First-principles data

W$_2$MoO$_9$ [No. 65], biaxially strained by -1.5% in the (100) plane
functional: HSE06@PBE
calculated direct gap E$_g$,dir: 2.590 eV

Lu$_2$TaPO$_8$ [No. 8]
functional: SevenNet-l3i5 (machine-learned potential)
remark: without LO-TO splitting
maximum zone-center phonon frequency (no LO-TO splitting): 931 cm-1

Mo2Pt4NiSi5 [Pm]
functional: PET-OMat-S (machine-learned potential)
lowest optical phonon frequency at Γ (imaginary shown as negative): 48.77 cm-1

Ge2Ta2O7 [Fd-3m], on the lattice of Sn2Ta2O7
functional: PBE0@PBE
calculated direct gap E$_g$,dir: 4.459 eV

TiPtS$_4$ [No. 10]
functional: PBE+D3(BJ)
volume per atom: 18.2 Å³ per atom

Sn2SeTe [P4mm]
functional: LDA
E$_f$: 0.15 eV atom⁻¹

ZrGeO4 [P2/c]
functional: PBE
remark: doubtful
m$_h$* (harmonic average over directions): 2.626 m_e

Ge3N4 [I-43d]
functional: PW91
remark: doubtful: it includes the strain energy of another functional's geometry
energy difference ΔE with respect to the Fd$\bar{3}$m phase: -16.14 meV atom⁻¹